First-principles data

formula; space group; system; theory; remark; result
w-AlN; -; O_N–O_N pair, charge state -2; DFT-r2SCAN; such values missed their lab check; "initial-state ΔBE(N 1s) vs. defect-free crystal (single atom at r = 2.7 Å from defect center) -1.70 eV; initial-state ΔBE(N 1s) vs. defect-free crystal (single atom at r = 2.9 Å from defect center) -1.17 eV; initial-state ΔEB(N 1s), defective minus perfect crystal, for a single atom 3.3 Å from the defect centre (lower signed value of 2 site types there) -0.88 eV; N 1s BE(defective) − BE(pristine), initial state only, single atom, higher-valued of 2 kinds of site at 3.3 Å from the defect centre -0.76 eV; initial-state ΔBE(N 1s) vs. defect-free crystal (single atom at r = 3.8 Å from defect center) -0.99 eV; initial-state ΔBE(N 1s) vs. defect-free crystal (single atom at r = 4.1 Å from defect center) -0.78 eV"
wurtzite GaN; -; Fᵢ–P_N pair, charge state -1; DFT-r2SCAN; such values missed their lab check; "initial-state chemical shift of the N 1s binding energy with respect to the defect-free host, averaged over 4 atoms located 2.7 Å from the center of the defect -0.75 eV; initial-state ΔBE(N 1s) vs. defect-free crystal (single atom at r = 3.6 Å from defect center) -0.84 eV; initial-state ΔBE(N 1s) vs. defect-free crystal (single atom at r = 4.1 Å from defect center) -0.31 eV"
β-Si3N4; P63/m; Mg on Si's site next to P on Si's site, charge -1; DFT-r2SCAN; such values missed their lab check; "initial-state ΔBE(N 1s) vs. defect-free crystal (single atom at r = 3.3 Å from defect center) -2.27 eV; initial-state chemical shift of the Si 2p binding energy with respect to the defect-free host, averaged over 2 atoms located 3.3 Å from the center of the defect -0.10 eV; initial-state chemical shift of the Si 2p binding energy with respect to the defect-free host, averaged over 2 atoms located 3.4 Å from the center of the defect -1.03 eV; initial-state ΔBE(N 1s) vs. defect-free crystal (single atom at r = 3.4 Å from defect center) -0.46 eV; initial-state ΔBE(Si 2p) vs. defect-free crystal (single atom at r = 3.9 Å from defect center) -0.06 eV; initial-state chemical shift of the Si 2p binding energy with respect to the defect-free host, averaged over 2 atoms located 4.0 Å from the center of the defect -1.00 eV"
h-BN; -; V_N defect, expt. lattice, Q = +1; DFT-r2SCAN; such values missed their lab check; "initial-state chemical shift of the N 1s binding energy with respect to the defect-free host, averaged over 3 atoms located 2.4 Å from the center of the defect 1.41 eV; initial-state chemical shift of the N 1s binding energy with respect to the defect-free host, averaged over 3 atoms located 2.5 Å from the center of the defect 1.40 eV; initial-state chemical shift of the N 1s binding energy with respect to the defect-free host, averaged over 2 atoms located 3.6 Å from the center of the defect 0.56 eV"
Si2N2O; Cmc21; F on O's site next to P on Si's site, charge -2; DFT-r2SCAN; such values missed their lab check; "initial-state ΔEB(N 1s), defective minus perfect crystal, for a single atom 1.7 Å from the defect centre (lower signed value of 2 site types there) -1.90 eV; N 1s BE(defective) − BE(pristine), initial state only, single atom, higher-valued of 2 kinds of site at 1.7 Å from the defect centre -1.56 eV; initial-state ΔBE(N 1s) vs. defect-free crystal (single atom at r = 2.2 Å from defect center) -3.74 eV; initial-state ΔBE(N 1s) vs. defect-free crystal (single atom at r = 3.4 Å from defect center) -1.57 eV; initial-state ΔEB(N 1s), defective minus perfect crystal, for a single atom 3.9 Å from the defect centre (lower signed value of 2 site types there) -1.62 eV; N 1s BE(defective) − BE(pristine), initial state only, single atom, higher-valued of 2 kinds of site at 3.9 Å from the defect centre -0.80 eV"